Q: What does TASK give for substitutional aluminum (Al_In) with additional hydrogen near the a-HfO2/a-In2O3 heterointerface (depth in a-In2O3 = 3.0 Å, relative to interface 1) (remark: one site in one model; the glass itself may hold the carrier; the same calculation in HSE06 missed its lab check)?
A: The transition level above valence band of amorphous In2O3 (+3/+1) is 0.50 eV.